With LDA, we obtain for a two-dimensional crystal of SnCuO2 (space group P4mm, tetragonal) (1-layer-thick film) a cleaving energy of 0.2 J/m^2.
Calculations on a sheet of BiSbSe3 (space group R3m) (2 layers) with r²SCAN+rVV10 yield a cleaving energy of 0.3 J/m^2.
Calculations on a two-dimensional crystal of ordered GaTe0.5Se0.5 (space group Cm, monoclinic) (4-layer stack) with PBE+D3(BJ) yield a cleaving energy of 0.4 J/m^2.
Calculations on a two-dimensional crystal of BiSbGa2Te6 (space group Pm, monoclinic) (2-layer stack) with SevenNet-0+D3(BJ) (machine-learned potential) yield a cleaving energy of 0.3 J/m^2.
With PET-OMat-S+D3(BJ) (machine-learned potential), we obtain for a two-dimensional crystal of BiSbSeTe2 (space group R3m, rhombohedral) (1-layer-thick film) a cleaving energy of 0.4 J/m^2.
Calculations on a two-dimensional crystal of 2H-TaS2 (space group P63/mmc, hexagonal) (2-layer stack) with PBE+D3(BJ) yield a cleaving energy of 0.6 J/m^2.
Calculations on a two-dimensional crystal of ScInTe3 (space group Cm, monoclinic) (1-layer-thick film) with PBE+D3(BJ) yield a cleaving energy of 0.4 J/m^2.
Calculations on a sheet of VS2 (space group P-3m1) (3 layers) with PBE+D3(BJ) yield a cleaving energy of 0.6 J/m^2.
With rVV10, we obtain for a sheet of PbO (space group P4/nmm) (2 layers) a cleaving energy of 0.5 J/m^2.
Calculations on a sheet of MnBi2Te4 (space group R-3m) (2 layers) with r²SCAN+D3(BJ) yield a cleaving energy of 0.3 J/m^2.
Calculations on a sheet of Bi2S3 (space group R-3m) (2 layers) with rev-vdW-DF2 yield a cleaving energy of 0.3 J/m^2.
Calculations on a two-dimensional crystal of epsilon-InSe (space group P-6m2, hexagonal) (3-layer stack) with PET-OMat-S+D3(BJ) (machine-learned potential) yield a cleaving energy of 0.3 J/m^2.
With PBE+D3(BJ), we obtain for a two-dimensional crystal of ordered PtS0.5Te0.5 (space group R3m, rhombohedral) (4-layer stack) a cleaving energy of 1.0 J/m^2.
With PBE+D3(BJ), we obtain for a two-dimensional crystal of ScGaO3 (space group P3m1, trigonal) (4-layer stack) a cleaving energy of 1.1 J/m^2.
With optB88-vdW, we obtain for a two-dimensional crystal of TiS2 (space group P-3m1, trigonal) (2-layer stack) a cleaving energy of 0.5 J/m^2.
Calculations on a sheet of GaSe (space group P-6m2) (1 layer) with PBE+D3(BJ) yield a cleaving energy of 0.3 J/m^2.